Calculated properties

We ran r2SCAN+rVV10 on monoclinic K₅SnBi₃ (P2₁/c, monoclinic) and found that its heat of formation is -0.48 eV per atom. We ran r2SCAN on the 237Np Mössbauer spectrum of rhombohedral Li₄Y₃NpSe₈ (R-3m, rhombohedral) and found that its isomer shift (IS) at the Np site relative to NpAl₂ is 22 mm/s. When tetragonal WNiRh₂ (I4/mmm, tetragonal) is calculated with r2SCAN, the electric field gradient (EFG) Vzz at rhodium nuclei is 1.44 ×10²¹ V/m² and the ηQ(Rh) is 0.00. When orthorhombic indium(I) bromide (InBr) (Cmcm, orthorhombic) is calculated with r2SCAN + SOC, the hole-band spin splitting is 0.00 meV, the valence-band linear Rashba/Dresselhaus spin-splitting coefficient is 0.00 eV Å, the CB spin splitting is 0.00 meV and the linear spin-splitting coefficient of the conduction band is 0.00 eV Å.